{"formula": "Cr2PdRbO8", "sg": "P-3", "xc": "r2SCAN shifted to the HSE06 gap", "direct optical absorption coefficient α at λ = 589 nm [per μm]": 11, "theoretical maximum power conversion efficiency of a 0.5 μm thick solar cell from direct absorption [%]": 22.1}
{"formula": "ordered NaHg0.5Cd0.5F3", "sg": "P21/c", "xc": "DFT-r2SCAN", "magnitude of e²qQ/h at the Hg site [MHz]": 149, "highest nuclear quadrupole resonance frequency of mercury [MHz]": 82.7}
{"formula": "Mn4P6N12S", "sg": "I-43m", "case": "at 600 K", "xc": "DFT-r2SCAN", "off-diagonal contribution to lattice thermal conductivity in percent": 5}
{"formula": "CsHgNO3Cl2", "sg": "P63/mmc", "xc": "DFT-r2SCAN", "magnitude of e²qQ/h at the Hg site [MHz]": 519, "highest nuclear quadrupole resonance frequency of mercury [MHz]": 260, "principal component of the electric field gradient at the nitrogen site [×10²¹ V/m²]": 0.098, "magnitude of e²qQ/h at the N site [MHz]": 0.049, "highest nuclear quadrupole resonance frequency of nitrogen [MHz]": 0.037}
{"formula": "AuCs4Sb", "sg": "C2/c", "case": "gold-197 Mössbauer spectra", "xc": "DFT-r2SCAN", "quadrupole splitting (QS) at the Au site [mm/s]": -1.65, "principal component of the electric field gradient at the gold site [×10²¹ V/m²]": -15.5, "asymmetry parameter of the electric field gradient at Au": 0.06}
{"formula": "HgNaKI4", "sg": "P21/m", "xc": "r2SCAN+rVV10", "principal component of the electric field gradient at the mercury site [×10²¹ V/m²]": 6.75, "asymmetry parameter of the electric field gradient at Hg": 0.52, "magnitude of e²qQ/h at the Hg site [MHz]": 63.2, "highest nuclear quadrupole resonance frequency of mercury [MHz]": 33.0}
{"formula": "Tl3Mn2GeCl9", "sg": "P-3m1", "xc": "r2SCAN+SOC", "m_L(Mn) with spins along the c direction [μ_B]": 0.005, "Mn orbital moment for magnetization along the a axis [μ_B]": 0.005}
{"formula": "Hf2ON2", "sg": "P1", "case": "C_N, site 1a at 0.5 0.26 0.03, in the growth that favours it most", "xc": "r2SCAN with HSE06 band edges", "remark": "further charges may be stable", "defect formation energy E^f for a mid-gap Fermi level [eV]": 2.46}